## TaVPd6 [P4/mmm], Mo substituting for V, 1 in 4
HSE06 results
density of states N(E) averaged over approximately EF ± 0.4 eV: 0.248 states/eV per atom
total spin moment ms of the cell: 9.998 μB
largest local magnetic moment (spin contribution): 2.487 μB

## CuAl4 [I4/mmm]
optB88-vdW results
density of states N(E) averaged over approximately EF ± 0.4 eV: 0.310 states/eV per atom

## Ag4Mg2Ba [I4/mmm], Ca substitutional on Mg, 1 of 8 replaced
HSE06 results
density of states N(E) averaged over approximately EF ± 0.4 eV: 0.353 states/eV per atom

## Sn7ZnIr4 [Immm], pair in the close arrangement
optB88-vdW results
density of states N(E) averaged over approximately EF ± 0.4 eV: 0.516 states/eV per atom

## CSi7 [P-4m2], neutral vacant Si site (site 1 of 4), simulation box of 32 atoms
GFN1-xTB (tight binding) results
density of states N(E) averaged over approximately EF ± 0.4 eV: 0.290 states/eV per atom

## Zn2Ag7Ca3 [C2/m], neutral vacant Zn site, simulation box of 36 atoms
HSE06 results
density of states N(E) averaged over approximately EF ± 0.4 eV: 0.397 states/eV per atom

## Nb2ZrHf3N6 [P-6m2], neutral vacant Hf site (site 2 of 2), simulation box of 48 atoms
r2SCAN+SOC results
density of states N(E) averaged over approximately EF ± 0.4 eV: 0.331 states/eV per atom

## Sr3ScTa2O9 [P-3m1]
HISS results
density of states N(E) averaged over approximately EF ± 0.4 eV: 0.178 states/eV per atom

## In2PdHf6 [P-62m], neutral vacant Hf site (13-fold site), simulation box of 27 atoms
PBEsol results
density of states N(E) averaged over approximately EF ± 0.4 eV: 0.877 states/eV per atom

## RhTaSi [Pnma]
HSE06 results
density of states N(E) averaged over approximately EF ± 0.4 eV: 0.197 states/eV per atom

## CoIr3 [Pmmm], Ru substitutional on Co, doped with 25% ruthenium
HSE06 results
density of states N(E) averaged over approximately EF ± 0.4 eV: 0.570 states/eV per atom
near-EF spin polarization: -0.03 %
total spin moment ms of the cell: 6.779 μB
largest local magnetic moment (spin contribution): 2.321 μB

## Mo5Nb7 [Cmmm]
r2SCAN+SOC results
density of states N(E) averaged over approximately EF ± 0.4 eV: 0.817 states/eV per atom

## AlRu4Ti5 [P4/mmm]
PBEsol results
density of states N(E) averaged over approximately EF ± 0.4 eV: 0.575 states/eV per atom

## ZnZr [Pm-3m]
r2SCAN results
density of states N(E) averaged over approximately EF ± 0.4 eV: 0.434 states/eV per atom

## Ga3Zn4PdLa2 [P-4m2]
r2SCAN+SOC results
density of states N(E) averaged over approximately EF ± 0.4 eV: 0.412 states/eV per atom

## L12 uranium trialuminide
PBEsol results
density of states N(E) averaged over approximately EF ± 0.4 eV: 1.421 states/eV per atom
largest local magnetic moment (spin contribution): 1.879 μB

## La4Ni3Sb8 [Fmm2], neutral Sb vacancy (site 2 of 3), 30-atom cell
HSE06 results
density of states N(E) averaged over approximately EF ± 0.4 eV: 0.369 states/eV per atom

## 1T'-tantalum ditelluride, Bi substitutional on Te (site 3 of 3), 1 of 18 replaced
r2SCAN+D3(BJ) results
density of states N(E) averaged over approximately EF ± 0.4 eV: 0.411 states/eV per atom

## Hf6O [R-3]
PBEsol results
density of states N(E) averaged over approximately EF ± 0.4 eV: 0.590 states/eV per atom

## Zr3Pd12In [P4/mmm], neutral Zr vacancy (site 1 of 2), 32-atom cell
r2SCAN results
density of states N(E) averaged over approximately EF ± 0.4 eV: 0.533 states/eV per atom

## Sc2AgGa [P4/mmm], Sn substituting for Ga, 1 in 8
PBEsol results
density of states N(E) averaged over approximately EF ± 0.4 eV: 0.771 states/eV per atom

## Al7Cu2NiPt2 [Cm]
r2SCAN results
density of states N(E) averaged over approximately EF ± 0.4 eV: 0.417 states/eV per atom

## Al2IrLa [R3m], In substitutional on Al (site 2 of 2), 1 of 16 replaced
LDA results
density of states N(E) averaged over approximately EF ± 0.4 eV: 0.700 states/eV per atom

## Sn4Ni2Pd [R-3m], neutral Sn-on-Pd antisite defect, simulation box of 28 atoms
HSE06 results
density of states N(E) averaged over approximately EF ± 0.4 eV: 0.292 states/eV per atom

## V6RhCo [Pm-3], Ir substituting for Co, 1 in 4
PBEsol results
density of states N(E) averaged over approximately EF ± 0.4 eV: 0.982 states/eV per atom

## AlNdSi2 [P-3m1]
HSE12 results
density of states N(E) averaged over approximately EF ± 0.4 eV: 0.244 states/eV per atom
near-EF spin polarization: 2.58 %
largest local magnetic moment (spin contribution): 3.039 μB

## TaMo8 [I4/mmm]
HSE06 results
density of states N(E) averaged over approximately EF ± 0.4 eV: 0.431 states/eV per atom

## Ti2In5 [P4/mbm], Mn substituting for Ti, 1 in 8
r2SCAN results
remark: doubtful: the cells may be in different spin or electronic states, so their differences needn't come from the stated change
density of states N(E) averaged over approximately EF ± 0.4 eV: 0.487 states/eV per atom
total spin moment ms of the cell: 0.224 μB

## In3NiPt2La3 [P31m], neutral vacant Pt site, simulation box of 27 atoms
HSE06 results
density of states N(E) averaged over approximately EF ± 0.4 eV: 0.569 states/eV per atom

## Sc4NS [C2/m], B substitutional on N, 1 of 6 replaced
r2SCAN results
density of states N(E) averaged over approximately EF ± 0.4 eV: 0.628 states/eV per atom

## Zr3AlSe [Cmcm]
optPBE-vdW results
density of states N(E) averaged over approximately EF ± 0.4 eV: 0.610 states/eV per atom

## ZrCo2Si2 [I4/mmm], Ge substitutional on Si, 1 of 10 replaced
HSE06 results
density of states N(E) averaged over approximately EF ± 0.4 eV: 0.301 states/eV per atom